First-principles data

Formula; Space group; Case; Functional; Remark; Result
LiNiNbO4; P4322, #95; (111) face; r²SCAN; may be polar; surface energy per unit area 1.10 J/m^2
CdAsP; I212121; -; r²SCAN; -; net magnetization 0.00 μB/atom